Cd5S2Se2Te [Imm2] by r2SCAN (remark: doubtful) → directionally averaged hole effective mass (harmonic mean) 0.299 m0
VWRhAg [Pmmm] by HSE06 → vt (polycrystal) 2.855 km s⁻¹, elastic Debye temperature θD 389.5 K
CSe [Pnma] by r²SCAN+rVV10 → cell volume per atom 26.7 A^3/atom
NaLiMgS2 [P3m1] by r²SCAN+D3(BJ) → electron effective mass 0.30 m0